Calculated properties

a-InGaZnO4 model prepared by cooling at 3 K/ps, Zn atom (neighbours O at 1.87, 1.89, 2.13 and 2.18 Å; nearest metal Zn at 2.85 Å; 2.38 Å from the defect) at an O vacancy (charge +2; the missing O was bonded to 1 In, 2 Ga and 1 Zn; nearest metals In at 2.2 Å, Zn at 2.4 Å, Ga at 2.5 Å, Ga at 2.8 Å and In at 3.1 Å) | HSE06 ΔSCF on r2SCAN geometries (remark: not checked against measurements; a learned potential made the glass; without the cell's charged background, about 0.2 eV higher per unit of positive charge) | ΔEB(Zn 2p) with respect to the pristine-film Zn average: 0.56 eV